Computed values

DFT-r2SCAN predicts that CdSnGePAs [P1] has a calculated energy gap of 0.00 eV.

DFT-HSE06 gives TaRh₂Al₅ [Cm] a calculated energy gap of 0.00 eV.

DFT-HSE06 predicts that Cs₂CuAuCl₂Br₄ [I4/mmm] (ε_[100] = -2%, uniaxial) has a calculated energy gap of 1.26 eV.

rev-vdW-DF2 predicts that AuGaSSe [P3m1] has a calculated energy gap of 0.00 eV.